{"formula": "P3SSe4Y8", "sg": "#166", "case": "neutral native Se interstitial, pure-element reservoirs, 32-atom supercell", "xc": "SCAN", "remark": "doubtful: it includes the strain energy of another functional's geometry", "ΔE_f [eV]": 2.36}
{"formula": "rock-salt YN", "sg": "Fm-3m", "case": "Si substituting for N, 1 in 27", "xc": "DFT-PBEsol", "remark": "doubtful: the moment doesn't fit the electron count, so bands are partly filled on this k-mesh", "total spin moment per cell [Bohr magnetons]": 1.222, "highest spin magnetic moment among all atomic sites [Bohr magnetons]": 0.372}
{"formula": "BMg2Ni3", "sg": "#166", "case": "neutral vacant Ni site, pure-element reservoirs, 24-atom supercell", "xc": "DFT-PBEsol", "ΔE_f [eV]": 1.84}
{"formula": "beta-O7Si2Y2", "sg": "#12", "case": "Cd atom occupying a Si lattice site, substitution level 1/6", "xc": "DFT-PBEsol", "total spin moment per cell [Bohr magnetons]": 2, "highest spin magnetic moment among all atomic sites [Bohr magnetons]": 0.482}
{"formula": "beta-NOTa", "case": "Ga atom occupying a Ta lattice site, substitution level 1/8", "xc": "DFT-HSE06", "a [Å]": 5.022, "b [Å]": 4.922, "unit cell dimension c [Å]": 5.244, "average nearest-neighbor distance at the 7-coordinate dopant site [Å]": 2.131, "volume change per atom [%]": 0.549}
{"formula": "(110)-oriented Ta3W5 surface", "sg": "#123", "case": "6.8-Å-thick slab", "xc": "DFT-r2SCAN", "electron work function [eV]": 4.84}
{"formula": "Fe2O3", "sg": "#167", "case": "Sb atom occupying a Fe lattice site, substitution level 1/16", "xc": "HISS", "total spin moment per cell [Bohr magnetons]": 73, "highest spin magnetic moment among all atomic sites [Bohr magnetons]": 4.235}
{"formula": "Ga4P3As", "sg": "Cc", "case": "Te substituting for P (site 1 of 3), 1 in 12", "xc": "DFT-PBEsol", "theoretical largest gap near E_F [eV]": 0.832, "theoretical energy gap between occupied and unoccupied states [eV]": 0.000, "experimental value": "GaP0.75As0.25 (alloy, F-43m): band gap 2.12 eV (300 K, indirect, single-crystal epitaxial film, optical measurement)"}
{"formula": "O2TeY2", "sg": "#139", "case": "neutral H in an interstitial position, pure-element reservoirs, 25-atom supercell", "xc": "PET-MAD-S 1.6 (machine-learned potential)", "ΔE_f [eV]": 1.41}
{"formula": "In2Ga5AlP8", "sg": "P3m1", "case": "neutral P vacancy (site 6 of 8), 48-atom cell", "xc": "r2SCAN+D4", "remark": "doubtful", "total spin moment per cell [Bohr magnetons]": 1}
{"formula": "CoF6Hf", "sg": "#225", "case": "Cr atom occupying a Co lattice site, substitution level 1/4", "xc": "DFT-HSE06", "total spin moment per cell [Bohr magnetons]": 13, "highest spin magnetic moment among all atomic sites [Bohr magnetons]": 3.690}
{"formula": "ScSe2", "case": "(001) film, about 10 Å thick", "xc": "DFT-r2SCAN", "CBM depth below vacuum [eV]": 4.15}
{"formula": "Hf2Ru", "sg": "P4/mmm", "xc": "DFT-HSE06", "remark": "doubtful: it includes the strain energy of another functional's geometry", "enthalpy of formation [eV atom⁻¹]": -0.61}
{"formula": "(100)-oriented Rh8Sn surface", "sg": "#139", "case": "8.1-Å-thick slab", "xc": "optPBE-vdW", "remark": "doubtful: it includes the strain energy of another functional's geometry", "γ_surf [J/m^2]": 2.28}
{"formula": "Ga3AlP2Sb2", "sg": "P3m1", "case": "(11-20) surface, 8.2 Å film", "xc": "DFT-PBEsol", "CBM depth below vacuum [eV]": 3.89}
{"formula": "In4Sc5Zr", "sg": "#123", "case": "neutral In-on-Sc antisite (site 3 of 3), 40-atom host supercell", "xc": "DFT-PBEsol", "mean density of states in a window of roughly ±0.4 eV centred on E_F [states/eV per atom]": 0.832}
{"formula": "Ag2LaPd4", "sg": "#139", "case": "neutral vacant Ag site, 28-atom host supercell", "xc": "DFT-r2SCAN", "average displacement of first-nearest-neighbor atoms away from the defect site [Å]": -0.042, "max. displacement of host atoms [Å]": 0.121}
{"formula": "(10-10)-oriented MgS3Sr2 surface", "sg": "#164", "case": "14.0-Å-thick slab", "xc": "DFT-r2SCAN", "CBM depth below vacuum [eV]": 2.47}
{"formula": "BaIrO6Sb", "sg": "#149", "case": "neutral native Sb interstitial, pure-element reservoirs, 27-atom supercell", "xc": "mBEEF", "remark": "doubtful: it includes the strain energy of another functional's geometry", "ΔE_f [eV]": -1.78}
{"formula": "ordered ZnGeP0.5As1.5", "sg": "#5", "xc": "DFT-HSE06", "theoretical largest gap near E_F [eV]": 1.391, "theoretical energy gap between occupied and unoccupied states [eV]": 1.391}
{"formula": "Cu4MnS7Si2", "sg": "#1", "case": "neutral vacant S site (site 4 of 4), 28-atom host supercell", "xc": "HISS", "theoretical largest gap near E_F [eV]": 2.579, "theoretical energy gap between occupied and unoccupied states [eV]": 2.579, "total spin moment per cell [Bohr magnetons]": 10, "highest spin magnetic moment among all atomic sites [Bohr magnetons]": 4.548}
{"formula": "IrMnZr", "sg": "#12", "case": "Ti atom occupying a Mn lattice site, substitution level 1/12", "xc": "DFT-r2SCAN", "remark": "doubtful", "total spin moment per cell [Bohr magnetons]": 2.027}
{"formula": "tetragonal InTe", "sg": "I4/mcm", "case": "Sn substituting for In (4-fold site), 1 in 16", "xc": "DFT-HSE06", "highest spin magnetic moment among all atomic sites [Bohr magnetons]": 0.125}
{"formula": "Pt5S2Se6Te2", "sg": "P1", "xc": "r2SCAN+D3(BJ)", "mean density of states in a window of roughly ±0.4 eV centred on E_F [states/eV per atom]": 0.233}
{"formula": "(100)-oriented CrLi2NaO4 surface", "sg": "#121", "case": "5.0-Å-thick slab", "xc": "HISS", "remark": "doubtful: this k-mesh is coarse for a metal", "E_vac − E_VBM [eV]": 6.88}
{"formula": "Ba3O9Ti2Zr", "sg": "#164", "case": "neutral vacant Ba site (site 1 of 2), 30-atom host supercell", "xc": "DFT-PBEsol", "theoretical largest gap near E_F [eV]": 2.359, "theoretical energy gap between occupied and unoccupied states [eV]": 0.000}
{"formula": "AgAlHg2S4", "sg": "#121", "case": "Cd atom occupying an Ag lattice site, substitution level 1/5", "xc": "BLYP", "ΔE_sub [eV]": -0.33}
{"formula": "PbAl2ZrO6", "sg": "P-3m1", "case": "(10-10) surface, 9.0 Å film", "xc": "DFT-HSE06", "theoretical minimum direct energy gap [eV]": 3.669}
{"formula": "Cu3Nb2O8", "sg": "P-1", "case": "(001) surface, 17.3 Å film", "xc": "DFT-r2SCAN", "remark": "not the ground state", "E_vac − E_VBM [eV]": 7.54}
{"formula": "ordered W0.5Mo0.5Se0.5Te1.5", "case": "neutral vacant Te site (site 1 of 3) in a sheet, pure-element reservoirs, 36-atom supercell", "xc": "PET-OMat-S (machine-learned potential)", "ΔE_f [eV]": 2.51}
{"formula": "RuPdO4", "case": "(010) film, about 10 Å thick ({110} on the underlying tetragonal axes), with C for the outermost O", "xc": "PBEsol+DMFT", "largest lasting magnetic moment of any d shell in the paramagnetic regime [Bohr magnetons]": 1.013, "instantaneous d-shell moment (maximum over sites) [Bohr magnetons]": 1.796}
{"formula": "LiTaO2", "sg": "P63/mmc", "case": "(11-20) surface, 4.3 Å film", "xc": "TASK", "CBM depth below vacuum [eV]": 2.32}